When KCaCrCl6 in P-31c, No. 163 is calculated with r2SCAN+U+rVV10, the nearest neighbours (Cr–Cl) is 2.37 Å, the nearest neighbours (Ca–Cl) is 2.72 Å and the nearest neighbours (K–Cl) is 3.07 Å.
We ran r2SCAN+rVV10 on NaPaS3 in R-3, No. 148 and found that its nearest neighbours (Pa–S) is 2.63 Å and its nearest neighbours (Na–S) is 2.83 Å.
We ran DFT (r2SCAN) on Mg6PdPt2 in P-3m1, No. 164 and found that its nearest neighbours (Mg–Pd) is 2.55 Å and its nearest neighbours (Mg–Pt) is 2.68 Å.
We ran DFT (r2SCAN) on LiLa2Ir4Ge3 in P-4m2, No. 115 and found that its nearest neighbours (Ir–Ge) is 2.48 Å, its nearest neighbours (Li–Ir) is 2.55 Å and its nearest neighbours (La–Ir) is 3.15 Å.
We ran DFT (r2SCAN) on Ti4TaFe in C2/m, No. 12 and found that its nearest neighbours (Ti–Fe) is 2.43 Å, its nearest neighbours (Ti–Ti) is 2.65 Å and its nearest neighbours (Ta–Fe) is 2.72 Å.
When U4TiO4Se4 in C2/m is calculated with DFT (r2SCAN), the nearest neighbours (Ti–O) is 1.97 Å, the nearest neighbours (U–O) is 2.28 Å, the nearest neighbours (Ti–Se) is 2.70 Å and the nearest neighbours (U–Se) is 3.04 Å.
When RbPu4O12 in P-1, No. 2 is calculated with r2SCAN+U, the nearest neighbours (Pu–O) is 1.83 Å and the nearest neighbours (Rb–O) is 2.91 Å.
When K2UTe2Se in C2/m, No. 12 is calculated with r2SCAN+rVV10, the nearest neighbours (U–Se) is 2.85 Å, the nearest neighbours (U–Te) is 3.08 Å, the nearest neighbours (K–Se) is 3.29 Å and the nearest neighbours (K–Te) is 3.38 Å.